Computed values

r²SCAN run on orthorhombic Y₃Ru [No. 62], 99Ru Mössbauer spectrum finished: Ru Mössbauer isomer shift with respect to ruthenium metal = 0.25 mm/s, eQV_zz(Ru) = 0.47 mm/s, main component V_zz of the EFG tensor at Ru = 6.02 ×10²¹ V/m², Ru-site field-gradient asymmetry parameter = 0.21
r²SCAN run on orthorhombic Y₃RuPt₂In₂Sn [No. 38], 99Ru Mössbauer spectrum finished: Ru Mössbauer isomer shift with respect to ruthenium metal = -0.47 mm/s, eQV_zz(Ru) = 1.03 mm/s, main component V_zz of the EFG tensor at Ru = 13.3 ×10²¹ V/m², Ru-site field-gradient asymmetry parameter = 0.04
r²SCAN run on trigonal HgRu₂O₆ [No. 162], 99Ru Mössbauer spectrum finished: Ru Mössbauer isomer shift with respect to ruthenium metal = 0.03 mm/s, eQV_zz(Ru) = 0.27 mm/s, main component V_zz of the EFG tensor at Ru = 3.47 ×10²¹ V/m², Ru-site field-gradient asymmetry parameter = 0.59
r²SCAN run on monoclinic Sc₂RuGe₂ [No. 12], 99Ru Mössbauer spectrum finished: Ru Mössbauer isomer shift with respect to ruthenium metal = -0.34 mm/s, eQV_zz(Ru) = 0.39 mm/s, main component V_zz of the EFG tensor at Ru = 5.04 ×10²¹ V/m², Ru-site field-gradient asymmetry parameter = 0.67